| compound | symmetry | case | method | remark | result |
|---|---|---|---|---|---|
| rutile SnO2 | P42/mnm | interstitial O, charge +1, spin 1/2, about C1 symmetry, nucleus: Sn with 6 O at 2.06 to 2.07 Å, 4.27 Å from the atom with the most spin | HSE | the isotropic part lacks core polarization | tin-119 hyperfine tensor eigenvalue with the smallest absolute value 5.94 MHz; intermediate-magnitude principal component of the tin-119 hyperfine interaction 6.87 MHz; largest-magnitude principal value of the ¹¹⁹Sn hyperfine tensor 6.90 MHz |
| Al at the Cu Σ11 (332) symmetric tilt GB with [1-10] tilt axis (fcc) | - | replacing Cu at the most open boundary site, coverage of one solute atom per 1.20 nm² | r²SCAN | this method missed its lab check | segregation energy relative to a substitutional site in bulk Cu (negative = favorable segregation) -0.12 eV |
| gas-phase electron-impact dissociative ionization CO(OH)2 + e⁻ → O⁺ + C(OH)2 + 2e⁻ | - | parent molecule: carbonic acid | r²SCAN-D4//ωB97X-D3(BJ) | - | 0 K thermochemical limit for the reaction 20.59 eV |
| glassy TiO2 | - | reaction Ti-O + NH3 → Ti-NH2 + H-O of one molecule with one Ti-O bond, for one 1.92 Å Ti–O bond chosen for its low-energy transition state, attacked Ti coordinated by 5 O, leaving O by 3 Ti, Ti–O–Ti angles 105° and 114° to that bond | PBE0-D3(BJ) on r²SCAN+rVV10 geometries | not checked against measurements; a learned potential made the glass; other bonds change too; the search is unsure in glasses with a metal | energy of the unreacted molecule adjacent to the bond vs. the isolated molecule and guest-free glass -0.59 eV |
| Ru monomer on W(110) with a quarter of the first-layer atoms replaced by Ge | - | - | transition-state theory on r²SCAN+rVV10 | not checked against measurements; the added element's arrangement is assumed | single-path hopping rate in the most favorable direction at 25 °C 0.015 s⁻¹; single-path hopping rate in the most favorable direction at 100 °C 10 s⁻¹; single-path hopping rate in the most favorable direction at 250 °C 18000 s⁻¹; single-path hopping rate in the most favorable direction at 400 °C 1.1e+06 s⁻¹ |
| molecular N2 interstitial defect in amorphous InGaO (In/Ga = 1/5) | - | electron chemical potential at the CBM, N2 gas reservoir | HSE | a learned potential made the glass; not checked against measurements; without dispersion | standard deviation of the formation energy across sites adjacent to voids in charge state 0 0.37 eV |
| rearranged form of bare β-Si3N4(0001), after replacing 2 N by 3 O at 5.3 places per nm² | - | surface area of 1.50 nm² per cell | rev-vdW-DF2//r²SCAN+rVV10 | a rebuilt layer, which a real surface needn't reach; the slab may be too thin | vacuum level offset between the modified and unmodified surfaces (modified minus unmodified), referenced to the bulk-like region of the slab 1.12 eV |
| Co/Si-terminated CoSi(100) with one Si atom 3.0 Å below the surface replaced by Ti | - | - | BEEF-vdW on rescaled rev-vdW-DF2 geometries | the same calculation in rev-vdW-DF2 missed its lab check on pure metals | impurity segregation energy, E(this site) − E(same site type 4.4 Å deep) -0.03 eV |